Simulation summary

Ni2AuSn in Fm-3m
functional: MACE-MPA-0 (machine-learned potential)
volume per atom: 15 Å³ per atom

tetragonal Fr<sub>2</sub>CdH<sub>4</sub> in I4/mmm, No. 139, [001]–[110] shear strain: +3.6%
functional: HISS
lowest optical phonon frequency at Γ (imaginary shown as negative): -205.2 cm^-1

rhombohedral NaSrTeI in R3m, No. 160
functional: PBEsol
θ<sub>D</sub> from elastic constants: 152.9 K

orthorhombic Sc<sub>3</sub>InBi<sub>2</sub>O<sub>4</sub> in Amm2, No. 38
functional: SevenNet-0 (machine-learned potential)
E<sub>form</sub>: -2.2 eV per atom

rhombohedral InGa<sub>5</sub>B<sub>2</sub>Sb<sub>8</sub> in R3m, No. 160
functional: MACE-MPA-0 (machine-learned potential)
remark: without LO-TO splitting
highest-frequency Γ mode without LO–TO splitting: 474 cm^-1

orthorhombic Ba<sub>2</sub>SnGe in Amm2, No. 38, biaxial ε<sub>∥</sub> = +2.25%, (001) plane
functional: HSE06
DOS near E<sub>F</sub> (about ±0.2 eV): 0.207 states/eV per atom
average Fermi velocity: 3.481 10⁵ m/s
total energy per atom referenced to zero strain: 6.260 meV atom⁻¹
half-trace of the in-plane stress tensor (compression negative): 1.256 GPa

tetragonal CsN<sub>3</sub> in P4/mmm, No. 123
functional: RPA@r2SCAN
E<sub>form</sub>: 0.0 eV per atom
lab value: CsN3 (I4/mcm): formation enthalpy -2.4 kcal/mol (298 K)

AgIn2 in Fm-3m
functional: LDA
DOS near E<sub>F</sub> (about ±0.2 eV): 0.343 states/eV per atom
average Fermi velocity: 12.77 10⁵ m/s